RhNi$_{4}$Cu$_{4}$ (001) surface [I4/mmm, tetragonal], 5.3 Å film
functional: DFT-HSE06
theoretical bandgap: 0.00 eV

Zr$_{4}$SnC$_{2}$Se (11$\bar{2}$0) surface [P$\bar{6}$m2, hexagonal], 5.1 Å film
functional: DFT-HSE06
remark: doubtful: it includes the strain energy of another functional's geometry
surface energy γ: 2.04 J/m^2